tantalum cobalt nickel silicide (TaCoNiSi$_3$) (R3m), point defect Au$_{\mathrm{Co}}$, substituted fraction x = 1/4 by r2SCAN+rVV10 (remark: doubtful: the average over energy may be far from the value at the Fermi level itself, and can even change the other way) => density of states within about 0.4 eV of the Fermi level 0.299 states/eV per atom
Pd$_2$Ag$_2$Al intermetallic (I4/mmm), (110) slab, 8.2 Å thick by r2SCAN+SOC => work function 4.5 eV
CaGaBSnO6 (R3) by r2SCAN+D3(BJ)-ATM (remark: doubtful: it includes the strain energy of another functional's geometry) => energy of mixing from CaB2SnO6 and CaGa2SnO6 in the R-3 structure 128.3 meV/atom
CsPS$_3$ (Immm) by PET-MAD-S 1.6 (machine-learned potential) => energy of formation -0.9 eV/atom
Mn$_2$PAs (Pmn2$_1$), neutral point defect V$_{\mathrm{As}}$, supercell of 32 atoms by PBEsol => mean outward shift of the defect site's first shell of neighbours -0.022 Å, largest shift of a host atom 0.077 Å
X1-lutetium monosilicate, point defect Zn$_{\mathrm{Si}}$, substituted fraction x = 1/4 by PBEsol => net spin moment of the cell 2 μB, largest spin moment on one atom 0.391 μB
Ga$_5$Al$_3$Te$_3$Se$_5$ (P3m1), point defect In$_{\mathrm{Ga}}$ (site 4 of 5), substituted fraction x = 1/15 by HSE06+D3(BJ) => computed widest gap near the Fermi level 1.074 eV, computed gap between filled and empty levels 1.074 eV
Cu$_3$NbSe$_3$Te (R3m), neutral point defect Se$_{\mathrm{Te}}$, supercell of 32 atoms by r2SCAN => mean outward shift of the defect site's first shell of neighbours -0.036 Å, largest shift of a host atom 0.049 Å